With r²SCAN, we obtain for Sc3NiZn2 (P2/m) a bulk modulus B of 91 GPa.